| Compound | System | Method | Remark | Log10 of the uptake rate on Ru(0001) over that on SiOCH (150 °C) |
|---|---|---|---|---|
| pristine Ru(0001) against a methylated amorphous SiO₂ model of SiOCH bearing 2.8 Si-CH₃ and 1.4 OH groups per nm² | initial uptake of tricarbonyl(2,3-dimethylbutadiene)ruthenium after the inhibitor butanal (100 Pa; a full layer wherever it stays), precursor partial pressure 10 Pa | transition-state theory on rev-vdW-DF2//r2SCAN+rVV10 (no better than guessing on published processes) | this method missed its lab check on sticking probabilities; first steps on ideal surfaces, not a film's selectivity; one patch of a glass that a learned potential made; the slab may have a lower form; this approach missed its lab check on selectivity; uptake on Ru(0001) may be too high; uptake on SiOCH may be too low | -3.6 |